With LDA, we obtain for the Pt-Cu-Al compound PtCu3Al6 (Pm) (+2% uniaxial strain along [001]) a near-Fermi-level density of states (DOS, window half-width ≈ 0.2 eV) of 0.273 states/eV per atom.

With LAK, we obtain for CoPt3GeSi3 (Pm) (at 8 GPa) a near-Fermi-level density of states (DOS, window half-width ≈ 0.2 eV) of 0.257 states/eV per atom.

Calculations on the Cu-Ni-In compound CuNi3In2 (P-6m2) (-0.5% biaxial strain in the (0001) plane) with GGA-PBE yield a near-Fermi-level density of states (DOS, window half-width ≈ 0.2 eV) of 0.507 states/eV per atom.

Calculations on Ta2Nb3C5 (C2/m) (on the lattice of Ta2Nb3N5) with r²SCAN yield a near-Fermi-level density of states (DOS, window half-width ≈ 0.2 eV) of 0.309 states/eV per atom.

With MS2, we obtain for Ru a near-Fermi-level density of states (DOS, window half-width ≈ 0.2 eV) of 0.754 states/eV per atom and a mean magnitude of the group velocity on the Fermi surface of 7.032 10⁵ m/s.

Calculations on A-type Pr2O3 with GGA-PBE yield a near-Fermi-level density of states (DOS, window half-width ≈ 0.2 eV) of 1.853 states/eV per atom, a spin polarization near EF of 100 % and a largest atomic spin magnetic moment of 1.875 Bohr magnetons.

With WC, we obtain for VNbO4 (Cmmm) a near-Fermi-level density of states (DOS, window half-width ≈ 0.2 eV) of 0.574 states/eV per atom, a spin polarization near EF of 82.97 % and a largest atomic spin magnetic moment of 1.482 Bohr magnetons.

With GGA-PBE, we obtain for vanadium niobium nitride (VNbN2) (P3m1) (at 1.5 GPa) a near-Fermi-level density of states (DOS, window half-width ≈ 0.2 eV) of 0.546 states/eV per atom and a mean magnitude of the group velocity on the Fermi surface of 2.656 10⁵ m/s.

Calculations on RuMoCN (P-6m2) with LDA yield a near-Fermi-level density of states (DOS, window half-width ≈ 0.2 eV) of 0.679 states/eV per atom.

In the lab, W (Im-3m) shows a shear modulus of 148 GPa (approximate, sample dependent), a Young's modulus of 400 GPa (bulk), a C11 of 501 GPa (bcc, single crystal, 298 K) and a C12 of 198 GPa (bcc). Calculations on W with GGA-PBE yield a near-Fermi-level density of states (DOS, window half-width ≈ 0.2 eV) of 0.449 states/eV per atom, a mean magnitude of the group velocity on the Fermi surface of 7.863 10⁵ m/s, a Voigt–Reuss–Hill shear modulus of 149.8 GPa, an E_VRH of 386.1 GPa, an elastic stiffness constant C11 of 514.4 GPa and an elastic stiffness constant C12 of 198.9 GPa.

With GGA-PBEsol, we obtain for TiWS2Te2 (P3m1) a near-Fermi-level density of states (DOS, window half-width ≈ 0.2 eV) of 0.430 states/eV per atom.

With rev-vdW-DF2, we obtain for GaAlTe3 (C2/m) (remark: doubtful) a near-Fermi-level density of states (DOS, window half-width ≈ 0.2 eV) of 0.133 states/eV per atom.